* AlSBr in Pnma, #62: r2SCAN+rVV10 calculated electronic band gap 3.1 eV